r²SCAN+rVV10 run on SiO2(101) surface (α-cristobalite) bearing 4.9 OH/nm² as single silanols, reaction O-Ni(dmap)* + H2O → O-Ni(OH)* + Hdmap (co-reactant's ligand exchange; following O-H* + Ni(dmap)2 → O-Ni(dmap)* + Hdmap; the grafted Ni is bonded to one O of the surface; dmap = 1-dimethylamino-2-propoxo), periodic surface cell, 1.63 nm² (remark: the reference surface isn't in its lowest form; the reference surface relaxed to a lower form) finished: Bader charge of the reacting Ni atom at the transition state = 1.27 e, Bader charge of the reacting N atom at the transition state = -1.04 e, Bader charge of the reacting H atom at the transition state = 0.63 e